Calculated properties

formula	space group	functional	remark	result
Pr21Fe8C12Bi7	Fm-3m	DFT (r2SCAN)	-	Bi 6s electron count per atom (filled states) 1.6; DOS-weighted average of E − EF over occupied Bi 6s states -10.88 eV; Bi 6p electron count per atom (filled states) 3.8; DOS-weighted average of E − EF over occupied Bi 6p states -2.36 eV
NbSi	Pnma	DFT (r2SCAN)	metallic, and in good metals electrons carry most of the heat	B/G 1.92; longitudinal sound velocity 7.15 km/s; transverse sound velocity 3.96 km/s; average elastic wave velocity vm 4.41 km/s; Debye temperature 529 K; minimal lattice thermal conductivity (k_min) 1.4 W/(m·K)
FeRh2Ir	I4/mmm	DFT (r2SCAN)	-	calculated band-gap energy (incl. SOC) 0.00 eV
Zr6AlP2	P-62m	DFT (r2SCAN)	-	width of the hyperbolic region 0.00 eV; average interband ε₂ between 800 and 2500 nm 34